r²SCAN+U gives BaUMoO₆ (barium uranium molybdenum oxide) (C2/c) a mean Bader charge on barium atoms of 1.70 e, a mean Bader charge on uranium atoms of 2.96 e, a mean Bader charge on molybdenum atoms of 2.33 e and a mean Bader charge on oxygen atoms of -1.17 e. r²SCAN+rVV10 gives Rb₃CaSn₂Cl₉ (rubidium calcium tin chloride) (P3̄m1) a mean Bader charge on rubidium atoms of 0.91 e, a mean Bader charge on calcium atoms of 1.57 e, a mean Bader charge on tin atoms of 1.36 e and a mean Bader charge on chlorine atoms of -0.78 e. r²SCAN+rVV10 gives CsGeTaSe5 (P-1) a mean Bader charge on cesium atoms of 0.82 e, a mean Bader charge on germanium atoms of 1.00 e, a mean Bader charge on tantalum atoms of 1.95 e and a mean Bader charge on selenium atoms of -0.75 e. r²SCAN+U gives LaW₄O₁₂ (lanthanum tungsten oxide) (Im3̄m) a mean Bader charge on lanthanum atoms of 2.16 e, a mean Bader charge on tungsten atoms of 3.02 e and a mean Bader charge on oxygen atoms of -1.19 e. r²SCAN gives Ni₂Ru₄Pt₃ intermetallic (C2/m) a mean Bader charge on nickel atoms of 0.19 e, a mean Bader charge on ruthenium atoms of 0.21 e and a mean Bader charge on platinum atoms of -0.41 e. r²SCAN predicts that Fe₂NiPt intermetallic (Pmmm) has a mean Bader charge on iron atoms of 0.55 e, a mean Bader charge on nickel atoms of -0.18 e and a mean Bader charge on platinum atoms of -0.92 e. r²SCAN gives Zr₄FeIr intermetallic (I422) a mean Bader charge on zirconium atoms of 1.03 e, a mean Bader charge on iron atoms of -1.51 e and a mean Bader charge on iridium atoms of -2.62 e. r²SCAN predicts that HfRh₄Si₂ (hafnium rhodium silicide) (Pnma) has a mean Bader charge on hafnium atoms of 1.85 e, a mean Bader charge on rhodium atoms of -0.88 e and a mean Bader charge on silicon atoms of 0.84 e. r²SCAN predicts that Na₃Tm₃ZrS₈ (sodium thulium zirconium sulfide) (R3̄m) has a mean Bader charge on sodium atoms of 0.87 e, a mean Bader charge on thulium atoms of 1.98 e, a mean Bader charge on zirconium atoms of 2.24 e and a mean Bader charge on sulfur atoms of -1.35 e. r²SCAN predicts that Ti4InBiN2 (P-6m2) has a mean Bader charge on titanium atoms of 1.41 e, a mean Bader charge on indium atoms of -0.85 e, a mean Bader charge on bismuth atoms of -0.83 e and a mean Bader charge on nitrogen atoms of -1.98 e. r²SCAN gives Ti₃Co₂Al intermetallic (P4/mmm) a mean Bader charge on titanium atoms of 1.14 e, a mean Bader charge on cobalt atoms of -1.30 e and a mean Bader charge on aluminum atoms of -0.83 e. r²SCAN gives La₂Pd₆As (lanthanum palladium arsenide) (R3̄m) a mean Bader charge on lanthanum atoms of 1.59 e, a mean Bader charge on palladium atoms of -0.48 e and a mean Bader charge on arsenic atoms of -0.28 e. r²SCAN gives NaInTaP₃O₁₂ (R3c) a mean Bader charge on sodium atoms of 0.91 e, a mean Bader charge on indium atoms of 2.19 e, a mean Bader charge on tantalum atoms of 3.15 e, a mean Bader charge on phosphorus atoms of 3.91 e and a mean Bader charge on oxygen atoms of -1.50 e. r²SCAN predicts that PtAu₂Zn₄ intermetallic (Cmmm) has a mean Bader charge on platinum atoms of -0.89 e, a mean Bader charge on gold atoms of -0.70 e and a mean Bader charge on zinc atoms of 0.57 e. r²SCAN+rVV10 predicts that Cs₂Rb₃InCl₆ (cesium rubidium indium chloride) (C2/m) has a mean Bader charge on cesium atoms of 0.85 e, a mean Bader charge on rubidium atoms of 0.85 e, a mean Bader charge on indium atoms of 0.78 e and a mean Bader charge on chlorine atoms of -0.84 e. r²SCAN+U gives Bi4Mn6O19 (I23) a mean Bader charge on bismuth atoms of 2.12 e, a mean Bader charge on manganese atoms of 2.01 e and a mean Bader charge on oxygen atoms of -1.08 e. r²SCAN gives Sr2SiS4 (Pnma) a mean Bader charge on strontium atoms of 1.59 e, a mean Bader charge on silicon atoms of 2.74 e and a mean Bader charge on sulfur atoms of -1.48 e. r²SCAN gives NaLi₂AlF₆ (sodium lithium aluminum fluoride) (R3) a mean Bader charge on sodium atoms of 0.90 e, a mean Bader charge on lithium atoms of 0.92 e, a mean Bader charge on aluminum atoms of 2.64 e and a mean Bader charge on fluorine atoms of -0.90 e. r²SCAN gives ScZrPd₃ intermetallic (C2/m) a mean Bader charge on scandium atoms of 1.58 e, a mean Bader charge on zirconium atoms of 1.59 e and a mean Bader charge on palladium atoms of -1.06 e. r²SCAN predicts that V4SnSiC2 (P-6m2) has a mean Bader charge on vanadium atoms of 1.24 e, a mean Bader charge on tin atoms of -0.60 e, a mean Bader charge on silicon atoms of -0.79 e and a mean Bader charge on carbon atoms of -1.78 e. r²SCAN+U gives Tl₂MgNp₃O₁₂ (thallium magnesium neptunium oxide) (P1̄) a mean Bader charge on thallium atoms of 0.85 e, a mean Bader charge on magnesium atoms of 1.78 e, a mean Bader charge on neptunium atoms of 2.95 e and a mean Bader charge on oxygen atoms of -1.03 e. r²SCAN+U gives GdAg₂CrO₄ (gadolinium silver chromium oxide) (P3̄m1) a mean Bader charge on silver atoms of 0.52 e, a mean Bader charge on gadolinium atoms of 2.06 e, a mean Bader charge on chromium atoms of 1.86 e and a mean Bader charge on oxygen atoms of -1.24 e. r²SCAN+rVV10 predicts that RbAc₂PaS₆ (rubidium actinium protactinium sulfide) (R3) has a mean Bader charge on rubidium atoms of 0.82 e, a mean Bader charge on actinium atoms of 2.11 e, a mean Bader charge on protactinium atoms of 2.38 e and a mean Bader charge on sulfur atoms of -1.23 e. r²SCAN+rVV10 gives C₁₂H₈Cl₆O₂ (P1̄) a mean Bader charge on carbon atoms of 0.25 e, a mean Bader charge on hydrogen atoms of 0.07 e, a mean Bader charge on oxygen atoms of -1.18 e and a mean Bader charge on chlorine atoms of -0.19 e. r²SCAN predicts that SrRu₄Sn₆ intermetallic (I4̄2m) has a mean Bader charge on strontium atoms of 1.36 e, a mean Bader charge on ruthenium atoms of -0.74 e and a mean Bader charge on tin atoms of 0.27 e. r²SCAN predicts that FeCo₂Pd₆ intermetallic (C2/m) has a mean Bader charge on iron atoms of 0.69 e, a mean Bader charge on cobalt atoms of 0.34 e and a mean Bader charge on palladium atoms of -0.23 e. r²SCAN gives γ-brass Cd₈Au₅ a mean Bader charge on gold atoms of -0.59 e and a mean Bader charge on cadmium atoms of 0.37 e. r²SCAN+rVV10 predicts that Na₃LiU₂Se₆ (sodium lithium uranium selenide) (C2/m) has a mean Bader charge on sodium atoms of 0.86 e, a mean Bader charge on lithium atoms of 0.91 e, a mean Bader charge on uranium atoms of 1.96 e and a mean Bader charge on selenium atoms of -1.24 e. r²SCAN gives BaMgTaN₃ (barium magnesium tantalum nitride) (Cmcm) a mean Bader charge on barium atoms of 1.40 e, a mean Bader charge on magnesium atoms of 1.71 e, a mean Bader charge on tantalum atoms of 2.46 e and a mean Bader charge on nitrogen atoms of -1.86 e. r²SCAN predicts that CaMgGe2 (Pnma) has a mean Bader charge on calcium atoms of 1.37 e, a mean Bader charge on magnesium atoms of 1.52 e and a mean Bader charge on germanium atoms of -1.44 e. r²SCAN gives MgLi₂TeSe₄ (Imma) a mean Bader charge on lithium atoms of 0.90 e, a mean Bader charge on magnesium atoms of 1.68 e, a mean Bader charge on tellurium atoms of 0.98 e and a mean Bader charge on selenium atoms of -1.12 e. r²SCAN+rVV10 gives FrTaBr₆ (francium tantalum bromide) (C2/c) a mean Bader charge on francium atoms of 0.88 e, a mean Bader charge on tantalum atoms of 2.33 e and a mean Bader charge on bromine atoms of -0.53 e.